RPBE//rev-vdW-DF2 predicts that the reaction Al(CH3CH(CH2)CH3)3* → Al(CH3CH(CH2)CH3)2* + CH3CH(CH2)CH3* on Al-terminated θ-CuAl2(001) precovered with 2.7 (Cp) per nm² (1.83 nm² cell) (remark: the barrier may be too high, as the path starts above the reactants' lowest state; a lower path, on which other bonds change too, may exist) has a transition-state energy referenced to the vapor-phase reactant of 2.78 eV.
DFT-HSE06 gives a substitutional Zn impurity at the Sn site (Zn_Sn) in rutile SnO2 (charge -1, spin 1/2, about Cs symmetry, nucleus: Sn with 6 O at 2.00 to 2.13 Å, 2.13 Å from the atom with the most spin) (remark: the isotropic part lacks core polarization) an A(¹¹⁹Sn) principal value (smallest in magnitude) of 137 MHz, an A(¹¹⁹Sn) principal value (middle in magnitude) of 140 MHz and a principal ¹¹⁹Sn hyperfine coupling constant of largest magnitude of 155 MHz.
DFT-HSE06 predicts that C replacing O, plus added H, near the interface of an amorphous Al2O3 layer on amorphous In3GaZn2O8 (5.3 Å into the amorphous In3GaZn2O8 from interface 1) (remark: one site in one model; includes a wider rearrangement of the stack; an unsure charge correction; the passivant doesn't stay bonded at the defect; its depth differs with its charge; not checked against measurements) has a binding energy Eb referenced to an isolated H atom, positive for a bound state, for the Fermi level at the valence band maximum of amorphous In3GaZn2O8 of 5.26 eV, an energy gain on capture of a free H atom (positive if bound), Fermi level at the centre of the a-In3GaZn2O8 gap of 4.13 eV and a binding energy of H relative to a free H atom (positive if bound), Fermi level at the CBM of amorphous In3GaZn2O8 of 2.99 eV.
DFT-HSE06 gives the B–vacancy complex (B_Si–V_O) in hafnon (HfSiO4) (charge 0, spin 1/2, about Cs symmetry, nucleus: O with 1 Si at 1.63 Å and 2 Hf at 2.10 to 2.26 Å, 2.1 Å from the atom with the most spin) a ¹⁷O principal hyperfine coupling constant (smallest in magnitude) of -23.8 MHz, an intermediate-magnitude principal value of the ¹⁷O hyperfine tensor of -24.1 MHz, an oxygen-17 hyperfine interaction tensor eigenvalue farthest from zero of -27.8 MHz and a core-polarisation term of the isotropic ¹⁷O HFCC of 0.33 MHz.